With r2SCAN+SOC, we obtain for ZrCu6Ga6 (#12) a density of states within about 0.4 eV of the Fermi level of 0.246 states/eV per atom. Calculations on a (1 0 1) slab of Y4ScS4 (#87) (9.1 Å film) with r2SCAN meta-GGA yield a surface energy of 1.16 J/m2. Calculations on Mg2Cu3Zn (#194) with HSE06 hybrid DFT yield a density of states within about 0.4 eV of the Fermi level of 0.292 states/eV per atom. Calculations on K2MgSnTe4 (I-42m) with SevenNet-l3i5 (machine-learned potential) yield a formation energy of -0.78 eV/atom. With r2SCAN meta-GGA, we obtain for neutral antisite lanthanum on the aluminum sublattice (LaAl) (6-fold site) in LaY2Cu2Al7 (#12) (36-atom cell) a density of states within about 0.4 eV of the Fermi level of 0.413 states/eV per atom. With r2SCAN+D3(BJ)-ATM, we obtain for TiNb4 (#12) a volume of 17.6 Å³/atom. Calculations on tantalum at the zirconium position (TaZr) in ZrTiSn (#129) (1 in 8) with HSEsol yield a density of states within about 0.4 eV of the Fermi level of 0.665 states/eV per atom. Calculations on a neutral aluminum monovacancy (VAl) (12-fold site) in PdAl6Ge2 (#157) (27-atom cell) with DFT (PBEsol) yield a density of states within about 0.4 eV of the Fermi level of 0.284 states/eV per atom. With r2SCAN meta-GGA, we obtain for a neutral Ca vacancy in Rb2CaZn2Se4 (C2/m) (36-atom cell, from the pure elements) a formation energy of 6.68 eV. With DFT (PBEsol), we obtain for a (0 0 1) slab of RaAg2SiSe4 (#23) (8.4 Å film) a surface energy of 0.29 J/m2. Calculations on a nanosheet of LaHBr2 (#194) (3 layers) with r2SCAN+D3(BJ) yield a cleavage energy of 0.22 J/m2. With r2SCAN+rVV10, we obtain for neutral antisite cobalt on the ruthenium sublattice (CoRu) (site 2 of 2) in Ru3Rh2CoAl6 (#71) (24-atom cell, from the pure elements) a formation energy of 0.46 eV.